hexagonal Sc$_3$AgAl$_3$Ge$_2$ (P-62m, No. 189) was studied in PET-OMAD-S (machine-learned potential), where its bulk modulus K equals 92 GPa. rhombohedral AuIn$_2$Pd$_2$Sb (R-3m, No. 166) was studied in r²SCAN, where its ρλ figure of merit for c-axis transport equals 12.04 10⁻¹⁶ Ω m². Within r²SCAN, delta-Ni$_2$Al$_3$ (P-3m1, No. 164) is found to have a calculated electronic band gap of 0.0 eV. Within r2SCAN+rVV10, monoclinic FePtNi$_{10}$ (C2/m, No. 12) is found to have a V/N of 11 Å^3/atom. Within r2SCAN+D3(BJ), trigonal VSnS$_2$Te$_2$ (P3m1, No. 156) is found to have an electronic density of states near the Fermi level (within about 0.2 eV) of 0.345 states/eV per atom, a spin polarisation of the electronic states near the Fermi level of 63.61 % and a largest on-site spin moment of 1.638 μ_B. Within r²SCAN, orthorhombic Ca$_2$HgF$_6$ (Immm, No. 71) (-1.2% (001) biaxial strain) is found to have a static k value of 8. Within GAM, CaCu2In (P4/mmm) is found to have an electronic density of states near the Fermi level (within about 0.2 eV) of 0.419 states/eV per atom, a mean carrier speed at the Fermi energy of 7.610 10⁵ m/s, a G$_{VRH}$ of 29.09 GPa, a modulus of elasticity (Hill average) of 72.87 GPa, a C$_{11}$ of 94.44 GPa and a C$_{12}$ of 18.03 GPa. Within HSE06, rhombohedral CaHgBr$_2$ (R-3m, No. 166) (remark: doubtful) is found to have an electron band mass of 0.45 m₀. tetragonal BiAlO$_2$S (P4mm, No. 99) was studied in LDA, where its calculated direct band gap equals 3.022 eV. cubic TiPdNiGa (F-43m, No. 216) (keeping the TiPdNiAl lattice) was studied in BLYP, where its calculated electronic band gap equals 0.0 eV. Within PBEsol, rhombohedral CdZn$_3$S$_2$Te$_2$ (R3m, No. 160) is found to have a lowest optical phonon frequency at Γ (imaginary shown as negative) of 25.68 cm⁻¹, a κ$_{ph}$(300 K) perpendicular to the c axis of 2.641 W/(m·K) and a direction-averaged lattice contribution to the thermal conductivity at 300 K with every element isotopically pure of 2.188 W/(m·K). Within HSE06, tetragonal Hf$_4$AlPb (I422, No. 97) is found to have an electronic density of states near the Fermi level (within about 0.2 eV) of 0.403 states/eV per atom, a G$_{VRH}$ of 72.13 GPa, a modulus of elasticity (Hill average) of 179.9 GPa, a C$_{11}$ of 191.1 GPa, a C$_{12}$ of 90.34 GPa and a C$_{13}$ of 67.77 GPa. Within PBEsol, monoclinic GaSbO$_4$ (gallium antimonate) (P2/c, No. 13) is found to have an electron band mass of 0.20 m₀. Within r²SCAN, CuHg2GaSe2S2 (P1) is found to have a V/N of 24 Å^3/atom. Within M08-SO, monoclinic GaBr (gallium monobromide) (C2/m, No. 12) is found to have a calculated direct band gap of 2.836 eV. tetragonal Ti$_2$AuAg$_3$ (P4mm, No. 99) was studied in PBEsol, where its magnetization M equals 0.1 μB per atom. hexagonal CuZnGa (P-62m, No. 189) was studied in PET-OMat-S (machine-learned potential), where its bulk modulus K equals 80 GPa. Within PBEsol+DMFT, Sr2RuAlO6 (Fm-3m) (+1.5% biaxial strain in the (001) plane, other dimensions held) (remark: not the ground state) is found to have a highest long-lived on-site d-electron moment in the paramagnetic (PM) phase of 2.308 μ_B and a largest unscreened (instantaneous) d-shell local moment of 2.632 μ_B. K2ZrO3 (Cmmm) was studied in LDA, where its calculated electronic band gap equals 2.2 eV. tetragonal Pd$_5$SnSe$_2$ (I4/mmm, No. 139) was studied in LDA (VWN), where its electronic density of states near the Fermi level (within about 0.2 eV) equals 0.412 states/eV per atom. Within HSE06, tetragonal RbHI$_2$ (I4/mcm, No. 140) is found to have a calculated electronic band gap of 4.8 eV. tetragonal La$_2$Zr$_2$O$_5$S$_2$ (I4/mmm, No. 139) (at a pressure of 6 GPa) was studied in r2SCANh+SOC, where its calculated electronic band gap equals 3.1 eV. Within PBEsol, hexagonal ScPtZn (P-62m, No. 189) is found to have a lowest optical phonon frequency at Γ (imaginary shown as negative) of 74.27 cm⁻¹. tetragonal BaCa$_4$Cd (P4/mmm, No. 123) (+1.5% (001) biaxial strain) was studied in AM05, where its V/N equals 38 Å^3/atom.